Computed values

- Hf₂PbSrO₆ [Pmm2]: PBE (remark: doubtful) hole mass (harmonic mean over directions) 1.737 m_e